Li2Si (R-3m, rhombohedral), r2SCAN structure by HSE06 + Boltzmann transport with a constant mean free path (remark: the same calculation in r2SCAN missed its lab check; so anisotropic that a polycrystal's value can lie far from the mean) -> apparent carrier concentration from the magnitude of the mean Hall coefficient at 295 K 1.85 ×10²² cm⁻³, μ_H(295 K) per nm of mean free path 1.45 cm² V⁻¹ s⁻¹